Ag substituting for Si at the coincidence interface of Si-terminated CoSi2(111) with Ta-terminated WC-type TaN(0001), one solute atom per 0.86 nm², matched at 7:12 surface cells, rotated by 10.9°, TaN strained by -2.2% and -2.2% | r2SCAN (remark: not checked against measurements; an idealized interface, with no sites tried inside the TaN) | segregation energy from a substitutional site in bulk CoSi2 (negative if bound) (most stable site) -0.80 eV